Q: What does r2SCAN+rVV10 give for a substrate-free Hf0.5Zr0.5O2 film 6 cation layers thick, cut parallel to the (100) plane of the monoclinic P21/c crystal (Hf and Zr on alternating planes, each surface covered with 1 H2O per 27 Å² cell) (remark: not checked against measurements)?
A: The surface stress along the 5.21 Å cell edge (tensile positive) is 0.92 N/m, the surface stress perpendicular to the 5.21 Å cell edge (tensile positive) is -0.10 N/m and the surface shear stress magnitude along the 5.21 Å cell vector is 0.03 N/m.